When C18H16N2O4 in P-1 is calculated with r2SCAN+D3(BJ) (remark: doubtful), the harmonic mean of the directional hole effective masses is 4.290 m_e.

When trigonal Sr4TaNbO9 in P3c1 is calculated with DFT (r2SCAN) (remark: doubtful), the harmonic mean of the directional hole effective masses is 5.200 m_e.

We ran DFT (LDA) on rhombohedral BSiSbN4 in R3 and found that its harmonic mean of the directional hole effective masses is 1.340 m_e.

We ran DFT (r2SCAN) on trigonal Pb3Cd3SSe5 in P3m1 and found that its harmonic mean of the directional hole effective masses is 1.109 m_e.

We ran DFT (LDA) on monoclinic C8H6N2S6 in P21/c (P = 1.5 GPa) and found that its harmonic mean of the directional hole effective masses is 0.918 m_e.

When monoclinic Cs2Cu2Cd2Se3S in Cm is calculated with DFT (r2SCAN), the harmonic mean of the directional hole effective masses is 1.296 m_e.

We ran DFT (PBEsol) on rhombohedral Zr2PtNiSi2 in R3m and found that its harmonic mean of the directional hole effective masses is 0.870 m_e.

When hexagonal Kr in P63/mmc (uniaxial [1-100] strain of +1%) is calculated with rVV10, the harmonic mean of the directional hole effective masses is 1.779 m_e.

When orthorhombic GeI3F in Pnma (P = 4.5 GPa) is calculated with rVV10, the harmonic mean of the directional hole effective masses is 0.632 m_e.

We ran DFT (LDA) on trigonal Mg2SiS4 in P-3m1 and found that its harmonic mean of the directional hole effective masses is 2.818 m_e.

When rhombohedral As2SeTe2 in R-3m is calculated with rVV10 (remark: doubtful: the gap is so narrow that the bands may be inverted), the harmonic mean of the directional hole effective masses is 0.163 m_e.

We ran EV93 on orthorhombic Pb2MgSe3 in Immm ((001) plane strained biaxially by +3%, remaining dimensions unchanged) and found that its harmonic mean of the directional hole effective masses is 0.255 m_e.

When tetragonal HfGeO4 in I-4m2 is calculated with OFR2, the harmonic mean of the directional hole effective masses is 3.464 m_e.

We ran DFT (LDA) on Bi3SbS3 in P21/m (-1% biaxial strain in the (100) plane) and found that its harmonic mean of the directional hole effective masses is 0.477 m_e.

When NaNbS2 in P-6m2 (-3% biaxial strain in the (0001) plane) is calculated with DFT (LDA) (remark: doubtful), the harmonic mean of the directional hole effective masses is 0.581 m_e.

When rhombohedral As2S2Se in R3m ((0001) plane strained biaxially by +1%, remaining dimensions unchanged) is calculated with r2SCAN+D3(BJ), the harmonic mean of the directional hole effective masses is 0.441 m_e, the total energy per atom referenced to zero strain is 2.005 meV/atom and the mean in-plane stress σ_∥ (positive = tensile) is 1.586 GPa.